First-principles data

Task: estimate the r2SCAN+rVV10 result for InBPSb [R3m] (-1.5% biaxial strain in the (0001) plane).
Answer: theoretical minimum vertical band gap 0.983 eV

Task: estimate the r2SCAN+D3(BJ) result for mercury dibromide [No. 166].
Answer: theoretical minimum vertical band gap 2.125 eV
Measurements on HgBr2 (Cmc21) find a band gap of 3.6 eV.

Task: estimate the GW (G0W0@PBEsol) result for Al2PSb [No. 115] (uniaxially strained by -0.75% along [001]).
Answer: theoretical minimum vertical band gap 1.167 eV

Q: What does GGA-PBEsol give for ScAlN2 [P4/mmm] (-1.5% uniaxial strain along [110], other dimensions held)?
A: The theoretical minimum vertical band gap is 0.532 eV.